r²SCAN+U predicts that CaV₂O₄ (calcium vanadium oxide) (Fddd) has a net magnetization of 0.00 μ_B/atom.